compound & space group & functional & mean density of states in a window of roughly ±0.2 eV centred on E_F [states/eV per atom] \\
\hline
Co2NiAl5 & I4mm, #107 & DFT-HSE06 & 0.372 \\